DFT results

Al4SiO8 (C2/m), -1.2% biaxial strain in the (001) plane by HSE06 => theoretical bandgap 6.85 eV; vs measured: unstrained Al4SiO8 (mullite, Pbam): band gap 7.7 eV (single crystal, electron energy loss)
Nb2MnSe4 (C2/m), spins ferromagnetic by HLE17 => theoretical bandgap 0.00 eV
C3 Si1 (Pmma) by HSE06 => theoretical bandgap 1.32 eV
C3 Mo4 Ta2 (C2/m), -2.4% biaxial strain in the (001) plane, other dimensions held by PBEsol => theoretical bandgap 0.00 eV
Cu1 Li2 S4 Ta1 (Pc) by PBEsol => theoretical bandgap 1.52 eV
CHN5O3 (Cc) by PBE0 => theoretical bandgap 5.61 eV
Au6 Cd1 Pb1 (Pmm2) by HSE06 => theoretical bandgap 0.00 eV
MnNi2As (P4/mmm), -1.6% biaxial strain in the (001) plane by PBEsol => theoretical bandgap 0.00 eV
C20H12N4S4 (C2/c), at 2 GPa by r2SCAN+D3(BJ) => theoretical bandgap 1.31 eV
Bi1 F6 Mo1 (R-3) by mBJ => theoretical bandgap 3.81 eV
Be1 Mg3 S2 Se2 (R3m), -0.75% biaxial strain in the (10-10) plane by r2SCAN => theoretical bandgap 3.18 eV
c-silicon by HSE06 => theoretical bandgap 1.20 eV; vs measured: band gap 1.1 eV (bulk)